{"formula": "initially bare CoSi2(111), ending in a Si-Co-Si trilayer, after adsorbing 16.4 S per nm²", "case": "1.10 nm² cell", "xc": "r²SCAN+rVV10", "remark": "a rebuilt layer, which a real surface needn't reach", "E_vac − EF [eV]": 5.35, "work function change relative to the unmodified surface [eV]": 0.02}